Al1 As1 Ga1 P1 [No. 26], (010) slab, 6.8 Å film by DFT (PBEsol) => ionisation energy 5.17 eV
InGa3TeSe3 [P3m1], Sb substituting for Se (site 2 of 3), 1 in 12 by PBE0 (remark: doubtful) => total spin moment per cell 0.010 μB, max. atomic spin moment m$_{s}$ 0.002 μB
Mg1 O3 Zn2 [No. 71] by MACE-MPA-0 (machine-learned potential) => average volume per atom 10.0 Å^3/atom
wurtzite AlN [P63mc], (10-10) surface, 5.4 Å film by HSE06@PBE => calculated band gap E$_{g}$ 3.80 eV; vs observed: bulk AlN (2H, P63mc): band gap = 6.2 eV (300 K)
Pb1 Se2 Sn1 Te1 [No. 160], neutral Va$_\text{Te}$, 35-atom cell by DFT-LDA => mean density of states in a window of roughly ±0.4 eV centred on E$_{F}$ 0.521 states/eV per atom
WTiO4 [I-4m2], (100) surface, 5.9 Å film by DFT (PBE) => mean density of states in a window of roughly ±0.2 eV centred on E$_{F}$ 0.546 states/eV per atom
Ge1 O4 Zr1 [No. 65], neutral Zr$_\text{Ge}$, 24-atom cell by DFT (PBEsol) => average nearest-neighbor outward relaxation at the defect site 0.135 Å, displacement d$_{max}$ of the most displaced host atom 0.257 Å
Co1 Ge1 Ni1 Si1 [No. 4], (001) slab, 4.6 Å film by DFT (PBE) => surface energy 1.10 J m-2
Al2 H8 Mg1 [No. 164] by HSE06 hybrid DFT => calculated direct band gap 6.197 eV
Hf1 O8 Ti1 Zr2 [No. 21], N$_\text{O}$ (next to 1 Hf and 2 Zr), 4.17% N by r2SCAN meta-GGA => total spin moment per cell 1 μB
In3GaSe4 [P3m1] by HSE06 hybrid DFT => calculated max. energy gap near E$_{F}$ 1.181 eV, calculated gap between the highest occupied and lowest unoccupied levels 1.181 eV
Ge1 Sn1 [No. 186], P$_\text{Ge}$, 1 in 18 by DFT-LDA (remark: doubtful: it includes the strain energy of another functional's geometry) => ΔE$_{sub}$ 0.33 eV
Ge4 Sc1 V1 [No. 22], (110) slab, 6.5 Å film by DFT-LDA (remark: doubtful: it includes the strain energy of another functional's geometry) => surface energy 1.46 J m-2
CdI2-type MgI2 [P-3m1] by PBE+D3(BJ) => length of lattice vector a 4.121 Å, cell length c 6.826 Å; vs observed: a = 4.14, c = 6.9 Å (CdI2 type)
Ag4 In6 Rb1 [No. 187], Hg$_\text{Ag}$ (9-fold site), 8.33% Hg by r2SCAN meta-GGA => mean density of states in a window of roughly ±0.4 eV centred on E$_{F}$ 0.328 states/eV per atom
MgSb2O6 [P42/mnm], N substituting for O (site 1 of 2), 1 in 24 by r2SCAN+D3(BJ)-ATM => ΔE$_{sub}$ 4.65 eV